DFT results

formula & symmetry & experiment & theory & formation energy per atom [eV per atom] \\
\hline
chalcopyrite CuGaSe$_{2}$ & - & formation enthalpy -316.6 kJ/mol & r2SCAN+rVV10 & -0.56 \\
Ca$_{2}$PtO$_{4}$ & Pbam & - & hybrid DFT (HSE06) & -2.03 \\
Ac5Pd2O12 & C2/m & - & DFT (r2SCAN) & -2.59 \\
Er$_{4}$Ni$_{3}$Si & Pmm2 & - & DFT (r2SCAN) & -0.57 \\
RbSeO$_{2}$F & Pnma & - & DFT (r2SCAN) & -1.65 \\
AgNb$_{3}$O$_{8}$ & Ibam & - & DFT (r2SCAN) & -2.55 \\
SrPrCo4P4 & P4/mmm & - & DFT (r2SCAN) & -0.91 \\
PbFeO(BO$_{3}$) & Pnma & - & r2SCAN+U & -1.99 \\
BeSiSb$_{2}$ & I$\bar{4}$2d & - & DFT (r2SCAN) & 0.03 \\
BiInS$_{2}$ & P2$_{1}$/m & - & DFT (r2SCAN) & -0.55 \\
LiMnTiO$_{4}$ & C2/c & - & DFT (r2SCAN) & -2.67 \\
Mg$_{2}$In$_{2}$SeS$_{4}$ & P$\bar{3}$m1 & - & r2SCAN+rVV10 & -1.12 \\
Y3Pd2 & R-3 & - & r2SCAN+rVV10 & -0.72 \\
AcIr$_{2}$Ge$_{2}$ & P4/nmm & - & DFT (r2SCAN) & -0.80 \\
BaBiO(BO$_{3}$) & Pnma & - & r2SCAN+rVV10 & -2.45 \\
MgCdO$_{2}$ & Pna2$_{1}$ & - & r2SCANh & -2.02 \\